{"formula": "Co-doped Σ9 (221)[1-10] symmetric tilt grain boundary in fcc Cu", "case": "substitutional at Cu site, 5.21 solute atoms/nm²", "xc": "LDA", "remark": "the solute's site lies off the boundary plane", "cobalt solute magnetic moment [μ_B]": 1.30}